| compound | symmetry | functional | remark | result |
|---|---|---|---|---|
| Cs2Ag2CaBr6 | #12 | r2SCAN+rVV10 shifted to the HSE06 gap | - | n∞ 1.80; optical permittivity ε_opt 3.25; real part of the complex refractive index at 589 nm 1.84; zero-frequency electronic birefringence Δn(0) 0.068; birefringence at 589 nm 0.076; Abbe number 27 |
| Li2CoGaF8 | #65 | r2SCAN+U | - | cobalt 3d occupation number per atom 6.6; occupied Co 3d band center relative to the valence band maximum -4.17 eV; gallium 4s occupation number per atom 0.4; occupied Ga 4s band center relative to the valence band maximum -5.24 eV; gallium 4p occupation number per atom 0.5; occupied Ga 4p band center relative to the valence band maximum -3.26 eV |
| LaNiCu2 | Cmcm | r²SCAN | - | interband contribution to ε2 at 3 eV 14; interband contribution to ε2 at 5 eV 6.3 |
| Nb7Se12 | #12 | r2SCAN+rVV10 | metallic, and in good metals electrons carry most of the heat | Pugh ratio (K/G) 1.94; longitudinal wave speed cL 3.89 km s⁻¹; shear sound velocity 2.15 km s⁻¹; Debye sound velocity vD 2.40 km s⁻¹; θD 257 K; minimal lattice thermal conductivity (k_min) 0.59 W/(m K) |
| Sr6Ca2Mg | #136 | r²SCAN | - | electronic density of states at the Fermi level N(EF) 1.16 per eV per atom |
| ZnSn3Sb4 | R3m | HSE06 | - | computed SOC-corrected band gap 0.00 eV |
| Hf3Ti3In2 | Pmmm | r²SCAN | - | stiffness matrix element C44 74.7 GPa; stiffness matrix element C55 82.3 GPa; stiffness matrix element C66 87.2 GPa |
| TaPtS5 | Cmcm | r2SCAN+rVV10 | - | wavelength of the reflectance dip 630 nm; R_min at the reflectivity dip 34 % |
| Cs2HgPo | #225 | r2SCAN+rVV10 | - | electron density-of-states effective mass 1.4 mₑ; effective DOS Nc (T = 300 K) 4e+19 cm^-3; energy difference between the first and second conduction bands 0.98 eV; effective mass of holes 1.4 mₑ; valence band DOS mass 5.5 mₑ; hole effective density of states (Nv) at 300 K 3.2e+20 cm^-3 |
| Tl2GaCrO6 | #12 | r²SCAN | - | unsigned on-site spin magnetic moment (Cr, w/ SOC) 2.37 μB |
| Zr3Ni6Ga2 | Im-3m | r²SCAN | metallic, and in good metals electrons carry most of the heat | Pugh ratio (K/G) 2.10; longitudinal wave speed cL 5.69 km s⁻¹; shear sound velocity 3.07 km s⁻¹; Debye sound velocity vD 3.43 km s⁻¹; θD 422 K; minimal lattice thermal conductivity (k_min) 1.1 W/(m K) |
| NbPt2Cu | #59 | r²SCAN | - | heat of formation -0.6 eV atom⁻¹ |
| ScGaAl2O6 | C2/c | r²SCAN | - | stiffness matrix element C46 22.0 GPa |
| NbCr2Pt8 | Immm | r²SCAN | - | ωp 2.88 eV; root-mean-square Fermi velocity 3.58 ×10⁵ m/s; λ × ρ0 23.7 ×10⁻¹⁶ Ω m²; minimum plasma energy ħω_p 2.42 eV; largest principal plasma frequency 3.29 eV; ρλ product along the best axis 18.0 ×10⁻¹⁶ Ω m² |
| HfNb2Ga2 | #127 | r²SCAN | - | small-sphere absorption in water over the 400–700 nm range 13 μm²/μm³; small-sphere absorption in water over the 700–1350 nm range 6.3 μm²/μm³ |
| Ti6C3P | #11 | r²SCAN | - | electronic density of states at the Fermi level N(EF) 0.41 per eV per atom |